First-principles data

PBEsol predicts that CuLi2InF6 (copper lithium indium fluoride) (space group R3, rhombohedral) has a volume of 11.3 Å³ per atom.